r2SCAN on HSE06 geometries run on monoclinic ZrO2, Ti_Zr defect, charge +1, spin 1/2, about C1 symmetry, nucleus: O with 1 Ti at 2.07 Å and 2 Zr at 2.26 to 2.30 Å, with the most spin (remark: a lower, rearranged state exists) finished: quadrupole coupling eQVzz/h of ¹⁷O = -12.1 MHz, net spin on the atom (in its Voronoi cell) = 0.739 electrons
PBEsol on HSE06 geometries run on α-Al2O3 in R-3c, #167, V_Al defect, charge -1, spin 1, about C1 symmetry, nucleus: O with 3 Al at 1.77 to 1.84 Å, 3.12 Å from the atom with the most spin (remark: the sign means little, as η is near 1) finished: quadrupole coupling eQVzz/h of ¹⁷O = -0.92 MHz
r2SCAN on HSE06 geometries run on α-quartz SiO2 in P3_221, #154, nearest-neighbor C_O–Mg_Si pair, charge 0, spin 1, about C1 symmetry, nucleus: O with 1 C at 1.35 Å, 1 Si at 1.69 Å and 1 Mg at 2.13 Å, 1.35 Å from the atom with the most spin (remark: the ground state is unsure) finished: quadrupole coupling eQVzz/h of ¹⁷O = -8.54 MHz, net spin on the atom (in its Voronoi cell) = 0.177 electrons
r2SCAN on HSE06 geometries run on InGaZnO4 in P2/m, #10, Ag_Ga defect, Ga and Zn ordered in rows, charge -1, spin 1/2, about Cs symmetry, nucleus: O with 1 Ga at 1.82 Å, 2 Zn at 1.92 to 2.13 Å and 1 Ag at 2.22 Å, 2.22 Å from the atom with the most spin, mean of 2 alike (remark: the sign means little, as η is near 1) finished: quadrupole coupling eQVzz/h of ¹⁷O = 2.90 MHz
r2SCAN on HSE06 geometries run on monoclinic Ga2O3, V_Ga defect, charge 0, spin 1/2, on the Ga site with 4 O at a mean 1.84 Å, about C1 symmetry, nucleus: O with 3 Ga at 1.84 to 1.92 Å, 2.56 Å from the atom with the most spin (remark: this charge is never the stable one) finished: quadrupole coupling eQVzz/h of ¹⁷O = 6.74 MHz, net spin on the atom (in its Voronoi cell) = 0.018 electrons
r2SCAN on HSE06 geometries run on HfZrO4 in Pc, Cu on Hf's site, polar orthorhombic phase, Hf and Zr in alternate (001) planes, charge -1, spin 1, about C1 symmetry, nucleus: O with 1 Cu at 2.01 Å, 1 Hf at 2.04 Å and 1 Zr at 2.16 Å, 2.01 Å from the atom with the most spin, mean of 2 alike finished: quadrupole coupling eQVzz/h of ¹⁷O = -4.42 MHz, net spin on the atom (in its Voronoi cell) = 0.166 electrons
r2SCAN on HSE06 geometries run on monoclinic HfO2 in P21/c, interstitial Co, charge +3, spin 1, about Ci symmetry, nucleus: O with 1 Co at 1.84 Å and 3 Hf at 2.19 to 2.28 Å, 1.84 Å from the atom with the most spin, mean of 2 alike finished: quadrupole coupling eQVzz/h of ¹⁷O = -4.99 MHz, net spin on the atom (in its Voronoi cell) = 0.013 electrons
r2SCAN on HSE06 geometries run on bixbyite In2O3 in Ia-3, Cu on In's site, charge +1, spin 3/2, on the In site with 6 O at a mean 2.18 Å, about C1 symmetry, nucleus: O with 1 Cu at 2.08 Å and 3 In at 2.16 to 2.22 Å, 2.08 Å from the atom with the most spin (remark: the ground state is unsure) finished: quadrupole coupling eQVzz/h of ¹⁷O = -2.93 MHz, net spin on the atom (in its Voronoi cell) = 0.156 electrons
r2SCAN on HSE06 geometries run on zircon-type ZrSiO4, V_Si defect, charge -3, spin 1/2, about Cs symmetry, nucleus: O with 2 Zr at 1.91 to 1.98 Å, 2.62 Å from the atom with the most spin (remark: this charge is never the stable one) finished: quadrupole coupling eQVzz/h of ¹⁷O = 1.94 MHz, net spin on the atom (in its Voronoi cell) = 0.019 electrons
DD-PBE0 on HSE06 geometries run on rutile GeO2 in P42/mnm, vacancy of Ge, charge -2, spin 1, about Ci symmetry, nucleus: O with 2 Ge at 1.90 Å, with the most spin, mean of 2 alike (remark: the sign means little, as η is near 1) finished: quadrupole coupling eQVzz/h of ¹⁷O = -13.4 MHz
r2SCAN on HSE06 geometries run on MgO, nearest-neighbor V_Mg–H_i pair, charge +1, spin 1, about Cs symmetry, nucleus: O with 5 Mg at 2.12 to 2.24 Å, with the most spin (remark: HSE06, which gave the structure, may spread the hole too far) finished: quadrupole coupling eQVzz/h of ¹⁷O = -10.9 MHz, net spin on the atom (in its Voronoi cell) = 0.609 electrons
r2SCAN on HSE06 geometries run on rutile TiO2 in P42/mnm, Cu on Ti's site, charge -1, spin 1, about D2h symmetry, nucleus: O with 2 Ti at 1.90 to 1.92 Å and 1 Cu at 1.99 Å, 1.99 Å from the atom with the most spin, mean of 4 alike finished: quadrupole coupling eQVzz/h of ¹⁷O = -3.82 MHz, net spin on the atom (in its Voronoi cell) = 0.152 electrons
r2SCAN on HSE06 geometries run on hexagonal La2O3 in P-3m1, interstitial O, charge -1, spin 1/2, about C2h symmetry, nucleus: O with 4 La at 2.35 to 2.41 Å and 1 O at 2.47 Å, 2.47 Å from the atom with the most spin, mean of 2 alike (remark: this charge is never the stable one) finished: quadrupole coupling eQVzz/h of ¹⁷O = -0.82 MHz, net spin on the atom (in its Voronoi cell) = 0.120 electrons
r2SCAN on HSE06 geometries run on ZnO, nearest-neighbor Al_Zn–V_Zn pair, charge 0, spin 1/2, about C1 symmetry, nucleus: O with 3 Zn at 2.00 to 2.01 Å, with the most spin finished: quadrupole coupling eQVzz/h of ¹⁷O = -6.61 MHz, net spin on the atom (in its Voronoi cell) = 0.558 electrons
DD-PBE0 on HSE06 geometries run on HfSiO4 in I4_1/amd, #141, H_i defect, charge 0, spin 1/2, about C2 symmetry, nucleus: O with 1 Si at 1.63 Å and 2 Hf at 2.12 to 2.26 Å, 2.49 Å from the atom with the most spin, mean of 2 alike (remark: this charge is never the stable one; the sign means little, as η is near 1) finished: quadrupole coupling eQVzz/h of ¹⁷O = -2.91 MHz
r2SCAN on HSE06 geometries run on bixbyite Y2O3, V_Y defect, charge -2, spin 1/2, on the Y site with 6 O at a mean 2.28 Å, about C1 symmetry, nucleus: O with 4 Y at 2.26 to 2.33 Å, 2.79 Å from the atom with the most spin (remark: this charge is never the stable one) finished: quadrupole coupling eQVzz/h of ¹⁷O = -1.55 MHz, net spin on the atom (in its Voronoi cell) = 0.059 electrons